First-principles data

the aqueous cleavage of the Ti-N bond of Ti(OH)3-NHTi(OH)3 (a cluster model of the oxidised surface of a nitride of Ti) by F⁻, 3 further explicit waters, etchant at 1 mol/L, a path on which the metal first binds the new group
functional: r2SCAN-D4/SMD//B3LYP-D4
remark: this method missed its lab check; includes the metal's uptake of water; the metal may hold too few waters; forms with a further bridge, which can be much lower, were left out
free energy of the pre-reaction complex with respect to the isolated reactants at 25 °C: -30.0 kJ/mol
ΔGPC relative to isolated reactants (T = 25 °C): -109.7 kJ/mol

wurtzite GaN with Be on 4.17% of the cation sites and Ge on 4.17% of the cation sites, stress-free, one quasi-random Ga44Be2Ge2N48 cell, uniform polarization reversal through the layered hexagonal structure
functional: r2SCAN+rVV10
transition-state cell volume normalized per cation site: 21.99 Å^3
c/a ratio at the saddle point: 1.446
calculated bandgap energy (at the transition state): 1.88 eV

Ni2Al3 intermetallic [P-3m1, #164], free-standing [2-1-10] NW (diameter 1.15 nm), 31 atoms/cell, cell formula Al19Ni12
functional: PBEsol on rescaled r2SCAN geometries
density of states at the Fermi level: 0.279 states/(eV atom)

amorphous In-Ga-O with In:Ga = 3:1, Ga atom (neighbours O at 1.82, 1.83, 1.83 and 1.94 Å; nearest metal In at 3.06 Å; 3.17 Å from the defect) at interstitial H (charge +1; as a hydroxyl; nearest metals Ga at 2.5 Å, In at 2.5 Å, Ga at 2.7 Å, In at 2.7 Å and Ga at 3.0 Å)
functional: LAK on r2SCAN geometries
remark: such values missed their lab check; a learned potential made the glass; includes a lasting rearrangement of the glass
quadrupole interaction constant C_Q of the ⁷¹Ga nucleus: 26.5 MHz
quadrupolar asymmetry parameter ηQ: 0.07

substitutional Cl at the O site in amorphous InGaZnO4, mean across sites
functional: DD-PBE0
remark: a learned potential made the glass; not checked against measurements; a lower hop is often missed; one hop doesn't show how mobile it is
smallest single-hop migration energy barrier for Cl at charge +1: 1.87 eV

reaction 3/2 HfSi(s) + SiH3Cl(g) → 5/4 HfSi2(s) + 1/4 HfCl4(g) + 3/2 H2(g)
functional: RPBE//rev-vdW-DF2
remark: this method missed its lab check, putting depositions too far uphill
reaction energy (electronic): -0.34 eV
Gibbs reaction energy at 200 °C, all gases at 1 bar each: -0.72 eV
Gibbs reaction energy at 300 °C, all gases at 1 bar each: -0.79 eV
Gibbs reaction energy at 400 °C, all gases at 1 bar each: -0.86 eV

Pd2Si [P-62m], Pd vacancy
functional: r2SCAN
remark: not checked against measurements; the crystal distorts easily, so it may depend on the cell
saddle-point volume minus initial-state volume for a basal-plane jump: 9.6 Å^3

exchange reaction RhF6(g) + GeH4(g) → RhHF5(g) + GeH3F(g)
functional: ωB97X-D3(BJ)
remark: a species has a lower, rearranged form
ΔS of reaction at 1 bar and 298 K: 56.1 J/(mol K)
ΣZPE(products) − ΣZPE(reactants): 0.0 kJ/mol

Si–Si hydrolysis of Si(SiH3)2F-SiH3 (silicon cluster model, aqueous, H3PO4-assisted), with 3 extra explicit water molecules and 1 M etchant, via an associative route other than the lowest route identified
functional: ωB97M-V/C-PCM//B3LYP-D4
remark: this method missed its lab check
activation free energy at 25 °C (largest rise from the reactants or any earlier minimum): 132.1 kJ/mol

amorphous In-Ga-O with In:Ga = 1:5, O atom (of a hydroxyl; neighbours Ga at 1.86 Å (which has 5 O), In at 2.26 Å (6 O); H at 0.982 Å; 0.98 Å from the defect) at interstitial H (charge +1; as a hydroxyl; nearest metals Ga at 2.3 Å, Ga at 2.5 Å, Ga at 2.7 Å, In at 2.9 Å and In at 3.1 Å)
functional: r2SCAN ΔSCF
remark: a learned potential made the glass; without the cell's charged background, about 0.2 eV higher per unit of positive charge
O 1s core-level shift (CLS) from the mean O binding energy in the pristine film: 0.70 eV

V_N–F complex near the SiO2/polar GaN interface, in the GaN, 5.9 Å away from interface 2 with SiO2, nitrogen face (000-1)
functional: HSE06
remark: one site in one model; this method missed its lab check
thermodynamic charge transition level ε(+2/0) referenced to the GaN valence band maximum: 2.69 eV

cubic ZnS (F-43m) with Cl on 3.12% of the S sites (8.0×10²⁰ cm⁻³), periodic array of neutral dopants, at the undoped r2SCAN lattice, no spin-orbit coupling
functional: HSE06 on r2SCAN geometries
remark: not checked against measurements
EF − EC (rigid-band approximation, undoped host at the same electron concentration): 1.032 eV
rigid-band density of states at the Fermi level of the undoped host at the same electron concentration: 2.6e+21 per eV per cm³